Nb4GeSe8 in C2/m, No. 12 | DFT-HSE06 (remark: doubtful: it includes the strain energy of another functional's geometry) | energy of formation: -0.89 eV/atom